DFT results

At the r²SCAN+rVV10 level, HBr adsorbed on bare Ir(111) (coverage 0.98 per nm², intact) (remark: at best metastable, as a reacted form is lower in r2SCAN+rVV10) shows a shortest Br(adsorbate)-Ir(surface) bond length of 2.65 Å and a largest change in d(Br–H) from the free to the adsorbed molecule of 0.017 Å.